Calculated properties

[r²SCAN+rVV10] Si0.5Ge0.5(100)-(2×1), with one Cl on each dimer atom, etch step Cl(g) → Cl (on its neighbour Si), with the surface's Ge-Si parted (the first reaction of Cl• near the Ge-Si dimer bond of (*Si)2(*SiCl)GeCl), at a site where one Si atom starts bonded to Cl at 2.04, Ge at 2.38, Ge at 2.39, Ge at 2.46 Å, 1.22 nm² cell (remark: a structure isn't fully relaxed; its electronic state is in doubt; one random arrangement of the alloy; without the halogen atom's spin-orbit coupling): ZPE correction to the reaction energy (separated reactants → product) = 0.02 eV
[r²SCAN+rVV10] Si(100)-(2×1), with one F on each dimer atom, etch step (*Si)2(*SiF)SiF + F2(g) → (*Si)(*SiF)SiF2 + *SiF (F2 breaking the Si-Si back bond; doped with As; As in place of a subsurface Si, two bonds from the site), 1.18 nm² cell (remark: a state is metallic, and so sensitive to the k-mesh; for very heavy doping, and the dopant's effect is uncertain by about 0.1 eV): zero-point energy correction to the reaction energy relative to the separated reactants = 0.07 eV